Crystal  Space group  System  Theory  Result
FeNbTe4  Pm  +3% biaxial strain in the (001) plane  rev-vdW-DF2  distance from Fe to its farthest first-shell neighbor 3.199 angstrom
trigonal Ba2SrSn3O9  P-3m1  -  rigid-ion Morse (force field)  lowest optical-branch frequency at the BZ center (negative for an imaginary mode) 96.35 cm-1